{"compound": "In3AlP4", "space_group": "P-4m2", "method": "PET-OMat-S (machine-learned potential)", "cell volume per atom [Å³ per atom]": 24.9}